Computed values

Compound, System, Functional, Remark, Result
amorphous In-Zn mixed oxide with a molar In-to-Zn ratio of 1:1, "Zn atom (bonded to 4 O; 3.92 Å from the defect) at an O vacancy holding one H (charge +1; as H on metal; the missing O was bonded to 3 In; nearest metals In at 1.9 Å, In at 2.3 Å, In at 2.6 Å, Zn at 3.3 Å and Zn at 3.3 Å)", DFT-r2SCAN, "not checked against measurements; a learned potential made the glass; includes a lasting rearrangement of the glass; without the cell's charged background, about 0.2 eV higher per unit of positive charge; with the core hole its sign may differ", "Zn 1s binding energy shift in the initial-state approximation, relative to the Zn mean in the pristine film 0.13 eV; initial-state ΔBE(Zn 1s) vs. the same atom without the defect -0.31 eV"
amorphous Ga-Zn oxide (Ga:Zn = 1:5), "Zn atom (bonded to 4 O; 2.85 Å from the defect) at an O vacancy holding two H (charge 0; as two H on metals; the missing O was bonded to 4 Zn; nearest metals Zn at 2.0 Å, Zn at 2.1 Å, Zn at 2.4 Å, Zn at 2.8 Å and Zn at 2.9 Å)", DFT-r2SCAN, not checked against measurements; a learned potential made the glass; includes a lasting rearrangement of the glass; with the core hole its sign may differ, "Zn 1s binding energy shift in the initial-state approximation, relative to the Zn mean in the pristine film 0.28 eV; initial-state ΔBE(Zn 1s) vs. the same atom without the defect 0.24 eV"
amorphous In-Zn oxide (In:Zn = 2:1), "Zn atom (neighbours O at 1.97, 2.00, 2.08, 2.12 and 2.19 Å; nearest metal Zn at 2.91 Å), defect-free, quenched sample 5", DFT-r2SCAN, not checked against measurements; a learned potential made the glass, "Zn 1s binding energy shift in the initial-state approximation, relative to the Zn mean in the pristine film 0.09 eV"
InGaZnO4 in the amorphous state, "Zn atom (bonded to 3 O; to 4 O without the defect; 2.26 Å from the defect) at an O vacancy (charge +2; the missing O was bonded to 4 Zn; nearest metals Zn at 2.3 Å, Zn at 2.4 Å, Zn at 2.4 Å, Zn at 3.3 Å and Zn at 3.4 Å)", DFT-r2SCAN, "not checked against measurements; a learned potential made the glass; without the cell's charged background, about 0.2 eV higher per unit of positive charge; with the core hole its sign may differ", "Zn 1s binding energy shift in the initial-state approximation, relative to the Zn mean in the pristine film 0.95 eV; initial-state ΔBE(Zn 1s) vs. the same atom without the defect 0.94 eV"
amorphous oxide with a metal composition of In:Ga:Zn = 1:3:6, "Zn atom (bonded to 4 O; 3.46 Å from the defect) at an O vacancy (charge 0; the missing O was bonded to 1 Ga and 3 Zn; nearest metals Ga at 1.4 Å, Zn at 1.7 Å, Zn at 1.8 Å, Zn at 2.5 Å and Zn at 3.5 Å)", DFT-r2SCAN, not checked against measurements; a learned potential made the glass; with the core hole its sign may differ, "Zn 1s binding energy shift in the initial-state approximation, relative to the Zn mean in the pristine film -0.21 eV; initial-state ΔBE(Zn 1s) vs. the same atom without the defect 0.02 eV"
amorphous Ga-Zn mixed oxide with a molar Ga-to-Zn ratio of 1:2, "Zn atom (bonded to 4 O; 3.96 Å from the defect) at interstitial H (charge -1; as a hydroxyl; nearest metals Ga at 2.5 Å, Zn at 2.6 Å, Zn at 2.7 Å, Zn at 2.8 Å and Ga at 2.8 Å)", DFT-r2SCAN, "not checked against measurements; a learned potential made the glass; metals trap two of the electrons, and in HSE06 such forms are almost never as stable as charge +1; without the cell's charged background, about 0.2 eV higher per unit of positive charge; with the core hole its sign may differ", "Zn 1s binding energy shift in the initial-state approximation, relative to the Zn mean in the pristine film -0.34 eV; initial-state ΔBE(Zn 1s) vs. the same atom without the defect 0.08 eV"
amorphous In-Zn mixed oxide with a molar In-to-Zn ratio of 1:5, "Zn atom (bonded to 5 O; 3.96 Å from the defect) at an O vacancy (charge +2; the missing O was bonded to 4 Zn; nearest metals Zn at 1.9 Å, Zn at 2.0 Å, Zn at 2.1 Å, Zn at 2.9 Å and Zn at 3.3 Å)", DFT-r2SCAN, "not checked against measurements; a learned potential made the glass; without the cell's charged background, about 0.2 eV higher per unit of positive charge; with the core hole its sign may differ", "Zn 1s binding energy shift in the initial-state approximation, relative to the Zn mean in the pristine film -0.45 eV; initial-state ΔBE(Zn 1s) vs. the same atom without the defect -0.12 eV"
amorphous Ga-Zn mixed oxide with a molar Ga-to-Zn ratio of 1:1, "Zn atom (bonded to 3 O and 1 H; to 4 O without the defect; 1.69 Å from the defect) at interstitial H (charge -1; as H on metal; nearest metals Zn at 1.6 Å, Zn at 1.7 Å, Ga at 3.2 Å, Ga at 3.2 Å and Ga at 3.5 Å)", DFT-r2SCAN, "not checked against measurements; a learned potential made the glass; usually not the lowest form at this charge; includes a lasting rearrangement of the glass; without the cell's charged background, about 0.2 eV higher per unit of positive charge; with the core hole its sign may differ", "Zn 1s binding energy shift in the initial-state approximation, relative to the Zn mean in the pristine film 0.05 eV; initial-state ΔBE(Zn 1s) vs. the same atom without the defect 0.15 eV"
amorphous Ga-Zn mixed oxide with a molar Ga-to-Zn ratio of 5:1, "Zn atom (bonded to 4 O; 3.64 Å from the defect) at an O vacancy (charge 0; the missing O was bonded to 2 Ga and 1 Zn; nearest metals Ga at 1.2 Å, Ga at 1.6 Å, Zn at 2.5 Å, Ga at 3.1 Å and Ga at 3.3 Å)", DFT-r2SCAN, not checked against measurements; a learned potential made the glass; with the core hole its sign may differ, "Zn 1s binding energy shift in the initial-state approximation, relative to the Zn mean in the pristine film 0.02 eV; initial-state ΔBE(Zn 1s) vs. the same atom without the defect -0.32 eV"
amorphous In-Ga-Zn oxide (In:Ga:Zn = 1:2:1), "Zn atom (bonded to 5 O; 2.47 Å from the defect) at interstitial H (charge -1; as a hydroxyl; nearest metals Ga at 2.2 Å, Zn at 2.4 Å, Zn at 2.5 Å, Ga at 2.5 Å and Zn at 2.6 Å)", DFT-r2SCAN, "not checked against measurements; a learned potential made the glass; metals trap two of the electrons, and in HSE06 such forms are almost never as stable as charge +1; includes a lasting rearrangement of the glass; without the cell's charged background, about 0.2 eV higher per unit of positive charge; with the core hole its sign may differ", "Zn 1s binding energy shift in the initial-state approximation, relative to the Zn mean in the pristine film -0.36 eV; initial-state ΔBE(Zn 1s) vs. the same atom without the defect -0.24 eV"